Simulation summary

ωB97X-D3(BJ) gives the transition state of the gas-phase reaction CoCp2 + Si(OCH3)(OSiH3)3 → Co(CH3O)Cp + Si(OSiH3)3(cyclo[CHCHCHCHCH]) (doublet path, step 1 of 2; second reactant: a molecular model of a methoxy group; surface modeled: silica) (remark: another of the model's groups binds in the highest saddle, which may lie too low; spin-contaminated) a r_Co–C (bond cleaved in the reaction) of 2.17 angstrom, a Mayer bond order of the reaction's scissile Co–C bond of 1.05, a r_Si–O (bond cleaved in the reaction) of 1.79 angstrom, a Mayer bond order of the reaction's scissile Si–O bond of 0.70, a Co–O separation for the bond created by the reaction of 1.92 angstrom and a bond order (Mayer) of the Co–O bond formed on going from reactants to products of 0.44.